| compound | space group | system | method | result |
|---|---|---|---|---|
| Cs2Sn2Cl3I3 | P-4m2 | - | PBEsol | cell parameter a 5.872 Å; lattice constant c 11.69 Å; density ρ 4.080 g/cm^3; mean distance to the closest neighbouring atom 3.110 Å |
| Mg3SeTe2 | P3m1 | - | PBEsol | CBM effective mass 0.20 mₑ |
| Ga₄N₃Sb | P3m1, #156 | under 0.5 GPa | r²SCAN+rVV10 | relative volume change -0.719 % |
| WSnS₂Se₂ | P3m1, #156 | - | HSE03 | computed band gap 0.0 eV |
| tetragonal tin monoxide | - | (001) plane strained biaxially by +1.5%, remaining dimensions unchanged | optB88-vdW | ΔE vs. the undeformed cell 4.132 meV atom⁻¹; ⟨σ∥⟩ (tension positive) 2.162 GPa |
| RuCoPtAg | Pmmm | - | r2SCAN | DOS near EF (about ±0.2 eV) 0.732 states/eV per atom; mean Fermi speed 3.965 10⁵ m/s; spin polarization near the Fermi level -56.72 %; largest local spin magnetic moment μ_spin 2.236 Bohr magnetons |
| CeTh₂O₆ | Immm, #71 | under uniaxial strain of -1.6% in the [001] direction | r²SCAN+D4 | mean atomic volume 14 Å³ per atom |
| molybdenum mononitride (MoN) | F4̄3m, #216 | - | PW91 | DOS near EF (about ±0.2 eV) 1.041 states/eV per atom; mean Fermi speed 3.829 10⁵ m/s |
| Al₂Ga₂AsSb₃ | R3m, #160 | - | PBEsol | single-crystal elastic constant C44 26.41 GPa |
| Rb2CrF6 | Fm-3m | +3% biaxial strain in the (001) plane, other dimensions held | PBEsol | magnetic moment per atom 0.2 μ_B/atom |
| B₂NP | R3m, #160 | -0.8% equibiaxial strain in (0001) | GFN1-xTB (tight binding) | softest optical mode frequency at q = 0 (negative if unstable) 281.0 1/cm |
| β-molybdenum digermanide | I4/mmm, #139 | +1% equibiaxial strain in (001) | PBEsol | strain perpendicular to the (001) plane -0.463 % |